formula & space group & functional & remark & result \\
\hline
GeAsSe (001) [Pnna] grown on HfZrO4 (001) [P2_1] [ferroelectric hafnia (100)] & - & r2SCAN+rVV10 with HSE06 band edges & - & valence-band offset (film minus the substrate) 1.86 eV; conduction-band offset (film minus the substrate) -1.58 eV \\
MoS2 (0001) [P6_3/mmc] grown on Si (111) [Fd-3m], coincidence cell 2 & - & r2SCAN+rVV10 with HSE06 band edges & - & valence-band offset (film minus the substrate) -0.0713 eV; conduction-band offset (film minus the substrate) 0.259 eV \\
Ir (001) bonded to Sr-terminated SrHfO3 (010) & - & r2SCAN+rVV10 & this method failed a lab check: a work of adhesion's change between two substrates & work of separation W_sep 1.37 J m⁻²; W_adh (upper limit 2 × metal surface energy) 1.37 J m⁻²; angle of contact 128 ° \\
Al0.875Ga0.125As/In0.0625Ga0.9375As on In0.1875Al0.8125P(001) & - & HSE06 + SOC & - & conduction-band offset (second layer minus the first layer) 0.0387 eV; valence-band offset (first layer minus the second layer) -0.556 eV; calculated energy gap of the first layer 1.79 eV; calculated energy gap of the second layer 1.27 eV \\
Cu2ZnSiS4 (010) [Pmn2_1] covered by NbN (10-10) [P-6m2] & - & r2SCAN+rVV10 with HSE06 band edges & this method failed a lab check: a barrier's change between two metals on one substrate & Φ_Bn 2.02 eV; Φ_Bp 0.684 eV \\
CaSnO3 (0001) [R-3] grown on K2HgO2 (001) [I4/mmm] & - & r2SCAN+rVV10 with HSE06 band edges & - & valence-band offset (film minus the substrate) -0.402 eV; conduction-band offset (film minus the substrate) 1.11 eV \\
R-3m AgScO2(0001) on P-4m2 InGaP2(112) [zincblende (110)] & - & r2SCAN+rVV10 with HSE06 band edges & - & valence-band offset (film minus the substrate) -0.539 eV; conduction-band offset (film minus the substrate) 1.20 eV \\
film of Ni3Si (100) [Pm-3m] on Ca2Sn (100) [Pnma] & - & r2SCAN+rVV10 & - & closest atomic contact across the interface 2.43 angstrom; dipole-induced potential shift at the interface 2.89 eV \\
Fm-3m Al(100) on P-4m2 CdZnTe2(001) [zincblende (100)] & - & r2SCAN+rVV10 & this method failed a lab check: work of separation & work of separation W_sep 0.590 J m⁻² \\
WSe2/PtTe2 vdW heterojunction & - & r2SCAN+rVV10 & - & E_bind 15.7 meV/Å²; separation between the two sheets 3.65 angstrom; interface dipole (ID) 0.00946 eV \\
film of BiO2 (111) [C2/c] on MgAl2Se4 (0001) [R-3m] & - & r2SCAN+rVV10 & - & work of separation W_sep 0.593 J m⁻²; closest atomic contact across the interface 1.79 angstrom; dipole-induced potential shift at the interface 1.41 eV \\
Cs2O (0001) [R-3m] grown on ScTaO4 (010) [P2/c] & - & r2SCAN+rVV10 with HSE06 band edges & - & valence-band offset (film minus the substrate) 4.66 eV; conduction-band offset (film minus the substrate) 1.13 eV \\
film of TiSi2 (010) [Cmcm] on Cu (100) [Fm-3m], coincidence cell 2 & - & r2SCAN+rVV10 & - & work of separation W_sep 3.18 J m⁻²; closest atomic contact across the interface 2.31 angstrom; work function difference (film minus the substrate) 0.721 eV \\
BaTaO3 & Pm-3m & DFT (PBEsol) & - & G-modulus 98 GPa; Young's modulus (Y) 253 GPa \\
film of TiSi (210) [Pnma] on Mo5Ge3 (100) [I4/mcm] & - & r2SCAN+rVV10 & - & work of separation W_sep 2.25 J m⁻²; closest atomic contact across the interface 2.36 angstrom; work function difference (film minus the substrate) 0.341 eV \\
film of NbN (10-10) [P-6m2] on Cs2ZrCl6 (100) [Fm-3m] & - & r2SCAN+rVV10 & - & closest atomic contact across the interface 3.17 angstrom; dipole-induced potential shift at the interface 0.299 eV \\